Simulation summary

With PBEsol, we obtain for NaCdInCl6 (sodium cadmium indium chloride) [P312] (remark: without LO-TO splitting) a top optical phonon of 262 cm⁻¹.

Calculations on Ba2MgUO6 (barium magnesium uranium oxide) [Fm-3m] with r²SCANh yield a calculated smallest direct gap of 3.333 eV.

With PBEsol, we obtain for AlBi2S4Cl [C2/m] (at p = 1.5 GPa) (remark: doubtful: it relaxed to a cell whose proportions differ from the given one's by over 8%) a mean electron mass of 0.27 electron masses.

With SCAN+rVV10, we obtain for CdHfN2 [P3m1] an energy of formation of -1.04 eV per atom.

Calculations on FePdNi intermetallic [C2/m] with AM05 yield a density of states within about 0.2 eV of the Fermi level of 0.770 states/eV per atom, a spin polarisation near the Fermi level of -61.99 % and a largest spin moment on one atom of 2.889 μB.

Calculations on TaNbCo4 intermetallic [P63mc] (without spin polarization) with r²SCAN yield a volume of 12.4 Å³ per atom.

With r²SCAN, we obtain for BaInO3 (barium indium oxide) [Pm-3m] a density of states within about 0.2 eV of the Fermi level of 0.951 states/eV per atom, a shear modulus (Hill average) of 54.75 GPa, a Young's modulus (Hill average) of 141.8 GPa, an elastic constant C11 of 217.7 GPa, an elastic constant C12 of 64.25 GPa and an elastic constant C44 of 43.58 GPa.

With SevenNet-l3i5 (machine-learned potential), we obtain for Co2GeSi [Pmma] an energy of formation of -0.25 eV per atom.

With r²SCAN+D3(BJ), we obtain for CuInBr4 (copper indium bromide) [C2/m] ((100) plane strained biaxially by -1.2%) a lattice constant a of 12.75 Å, a lattice constant b of 3.833 Å, a lattice constant c of 6.557 Å, a density of 5.240 g/cm³, a mean distance to the nearest neighbour of 2.646 Å and a shortest distance from Cu to its first shell of neighbours of 2.651 Å.

With r²SCAN, we obtain for CsK2MnSe4 [I-42m] an energy of formation of -0.97 eV per atom.

With r²SCAN, we obtain for Zr2PtNiSi4 [Cmc21] (+1.5% biaxial strain in the (001) plane) a volume of 16.0 Å³ per atom.

Calculations on Ag2HgSnSTe3 [Cm] (+0.8% biaxial strain in the (010) plane) with r²SCAN yield a longest distance from S to its first shell of neighbours of 2.814 Å and a strain normal to the (010) plane of -0.723 %.

Calculations on La3Cu3Sb4 (lanthanum copper antimonide) [I-43d] (at p = 4 GPa) with PBEsol yield a volume of 22.1 Å³ per atom.

With HSE06, we obtain for Ni4Sn intermetallic [R-3m] (remark: doubtful) a volume of 13.9 Å³ per atom.

Calculations on IrMo7 intermetallic [Fm-3m] with PBEsol yield a density of states within about 0.2 eV of the Fermi level of 1.053 states/eV per atom.

Calculations on CoOF [P41212] with PBEsol (remark: not the ground state) yield a net moment of 0.66 μB per atom.